DFT results

When an O atom (bonded to 4 Zn; 3.53 Å from the defect) at interstitial H (charge -1; as a hydroxyl; nearest metals Zn at 2.5 Å, Zn at 2.6 Å, In at 2.7 Å, In at 2.8 Å and In at 3.1 Å) in In-Ga-Zn oxide (amorphous, 1:3:6 metal atomic ratio) is calculated with LAK on r2SCAN geometries (remark: such values missed their lab check; a learned potential made the glass; metals trap two of the electrons, and in HSE06 such forms are almost never as stable as charge +1), the ¹⁷O quadrupole coupling C_Q (eQV_zz/h) is -3.15 MHz. We ran LAK on r2SCAN geometries on an O atom (bonded to 2 In and 2 Zn; 3.67 Å from the defect) at an O vacancy (charge 0; the missing O was bonded to 1 In and 3 Zn; nearest metals Zn at 1.7 Å, In at 1.8 Å, Zn at 2.1 Å, Zn at 2.2 Å and Zn at 3.2 Å) in amorphous oxide of In and Zn in the atomic ratio 1:5 (remark: such values missed their lab check; a learned potential made the glass; includes a lasting rearrangement of the glass) and found that its ¹⁷O quadrupole coupling C_Q (eQV_zz/h) is 3.39 MHz. We ran LAK on r2SCAN geometries on an O atom (bonded to 1 In and 2 Zn; 2.75 Å from the defect) at interstitial H (charge +1; as a hydroxyl; nearest metals Zn at 2.3 Å, Zn at 2.3 Å, Zn at 2.6 Å, In at 2.6 Å and In at 2.8 Å) in amorphous oxide of In and Zn in the atomic ratio 1:1 (remark: such values missed their lab check; a learned potential made the glass) and found that its ¹⁷O quadrupole coupling C_Q (eQV_zz/h) is -2.59 MHz. We ran LAK on r2SCAN geometries on an O atom (bonded to 2 In and 1 Zn; 3.85 Å from the defect) at an O vacancy holding one H (charge +1; as H on metal; the missing O was bonded to 1 In and 3 Zn; nearest metals Zn at 1.7 Å, In at 1.9 Å, Zn at 2.2 Å, Zn at 2.7 Å and In at 3.3 Å) in amorphous In-Zn oxide (In:Zn = 1:2) (remark: such values missed their lab check; a learned potential made the glass) and found that its ¹⁷O quadrupole coupling C_Q (eQV_zz/h) is 4.30 MHz. When an O atom (bonded to 1 In and 3 Zn; 2.59 Å from the defect) at interstitial H (charge -1; as H on metal; nearest metals Zn at 1.7 Å, Zn at 1.8 Å, Zn at 2.9 Å, Zn at 2.9 Å and In at 3.1 Å) in In-Ga-Zn oxide (amorphous, 5:1:6 metal atomic ratio) is calculated with DFT (r2SCAN) (remark: such values missed their lab check; a learned potential made the glass; usually not the lowest form at this charge), the ¹⁷O quadrupole coupling C_Q (eQV_zz/h) is 1.72 MHz and the quadrupole asymmetry parameter η is 0.80. When an O atom (bonded to 3 In and 1 Ga; 3.14 Å from the defect) at an O vacancy holding one H (charge -1; as H on metal; the missing O was bonded to 4 In; nearest metals In at 2.2 Å, In at 2.3 Å, In at 2.5 Å, In at 2.6 Å and Ga at 3.5 Å) in In-Ga-Zn oxide (amorphous, 3:1:1 metal atomic ratio) is calculated with DFT (r2SCAN) (remark: such values missed their lab check; a learned potential made the glass; it may ionize in a larger cell; metals trap two of the electrons, and in HSE06 such forms are almost never as stable as charge +1; the sign means little, as η is near 1), the ¹⁷O quadrupole coupling C_Q (eQV_zz/h) is 3.02 MHz and the quadrupole asymmetry parameter η is 0.90. We ran HSE06 on r2SCAN geometries on an O atom (bonded to 4 In; 2.98 Å from the defect) at an O vacancy with one H 2.3 Å away (charge -1; as H on metal; the missing O was bonded to 3 In; the metals nearest to the vacant site are In at 1.5 Å, In at 1.9 Å, In at 2.3 Å, In at 3.1 Å and In at 3.5 Å) in amorphous In-Ga-Zn oxide (In:Ga:Zn = 10:1:1) (remark: such values missed their lab check; a learned potential made the glass; it may ionize in a larger cell; metals trap two of the electrons, and in HSE06 such forms are almost never as stable as charge +1) and found that its ¹⁷O quadrupole coupling C_Q (eQV_zz/h) is -1.03 MHz. We ran LAK on r2SCAN geometries on an O atom (bonded to 2 In and 1 Ga; to 2 In and 2 Ga without the defect; 2.76 Å from the defect) at an O vacancy (charge 0; the missing O was bonded to 3 In and 1 Ga; nearest metals In at 1.6 Å, In at 2.0 Å, Ga at 2.4 Å, In at 2.4 Å and In at 3.7 Å) in amorphous oxide of In and Ga in the atomic ratio 1:1 (remark: such values missed their lab check; a learned potential made the glass) and found that its ¹⁷O quadrupole coupling C_Q (eQV_zz/h) is 5.14 MHz. When an O atom (bonded to 3 Ga and 1 Zn; 2.79 Å from the defect) at an O vacancy holding one H (charge +1; as H on metal; the missing O was bonded to 3 Ga and 1 Zn; nearest metals Ga at 1.7 Å, Ga at 2.1 Å, Ga at 2.3 Å, Zn at 2.8 Å and Ga at 3.5 Å) in amorphous oxide of Ga and Zn in the atomic ratio 5:1 is calculated with HSE06 on r2SCAN geometries (remark: such values missed their lab check; a learned potential made the glass), the ¹⁷O quadrupole coupling C_Q (eQV_zz/h) is -2.64 MHz. We ran HSE06 on r2SCAN geometries on an O atom (bonded to 2 Ga and 1 Zn at 1.87 to 2.02 Å) in amorphous oxide of Ga and Zn in the atomic ratio 1:1 (quenched structure 6, no defects) (remark: such values missed their lab check; a learned potential made the glass) and found that its ¹⁷O quadrupole coupling C_Q (eQV_zz/h) is 5.77 MHz. When an O atom (bonded to 1 In and 3 Zn; 3.63 Å from the defect) at an O vacancy (charge 0; the missing O was bonded to 1 In, 1 Ga and 2 Zn; nearest metals Zn at 1.8 Å, In at 1.9 Å, Zn at 1.9 Å, Ga at 2.5 Å and Zn at 3.4 Å) in amorphous In-Ga-Zn oxide (In:Ga:Zn = 1:1:2) is calculated with LAK on r2SCAN geometries (remark: such values missed their lab check; a learned potential made the glass), the ¹⁷O quadrupole coupling C_Q (eQV_zz/h) is 3.64 MHz. We ran HSE06 on r2SCAN geometries on an O atom (bonded to 3 In and 1 Ga at 1.81 to 2.62 Å) in amorphous oxide of In and Ga in the atomic ratio 3:1 (quenched structure 5, no defects) (remark: such values missed their lab check; a learned potential made the glass; the sign means little, as η is near 1) and found that its ¹⁷O quadrupole coupling C_Q (eQV_zz/h) is 2.94 MHz.